According to PBEsol ΔSCF on HSE06 geometries, an As atom (bonded to 2 Ga at 2.52 Å and 2 In at 2.58 to 2.66 Å; 3.0 Å from the defect's centre; 6.8 Å into the In0.5Ga0.5As from the interface) at interstitial H (charge +1; 9.0 Å into the In0.5Ga0.5As from the interface) in a stack of Al2O3 on the As-terminated In0.5Ga0.5As(001) surface (remark: atoms' shifts narrowly missed their lab check; one small model of the interface; the alloy is an ordered stand-in) has an As 3d binding energy shift with respect to the same atom without the defect of 0.29 eV, an initial-state part of the defect-induced As 3d BE shift (same atom, with vs. without the defect) of 0.33 eV and a screening part of the defect-induced As 3d core-level shift (same atom, with vs. without the defect) of -0.04 eV. At the HSE06 ΔSCF on r2SCAN geometries level, a nearest-neighbor V_As–H_i pair in AlAs (aluminum arsenide) (charge +2, atom: As with 4 Al at 2.40 to 2.50 Å, 4.0 Å from the defect) (remark: such values missed their lab check; one k-point can split like atoms by about 0.3 eV) shows an EB(As 3d) − EB(As 3d, perfect crystal) of 0.80 eV.